Simulation summary

r2SCAN molecular dynamics run on Si(100)-(2×1), with one H on each dimer atom, then modified (H replaced by F: 1.7 per nm²), recoil ejection of SiF from the surface, kick along the outward normal to the group SiF as a whole, which has 3 Si-Si bonds to the surface and whose Si lies 1.51 Å below the highest atom, 1.18 nm² cell at 0 K, one trajectory after a recoil of 8.683 eV finished: net rise of the SiF over the first 101.8 fs = 3.52 angstrom, net rise of the SiF over the first 128.8 fs = 4.02 angstrom